Within DFT (r2SCAN), Ni10PbSiAs2 in I4/mmm, tetragonal (remark: doubtful: the cell and its end members may not have kept one structure) is found to have a mixing energy relative to Ni5PbAs and Ni5SiAs in the P4/mmm structure of 22.58 meV atom⁻¹.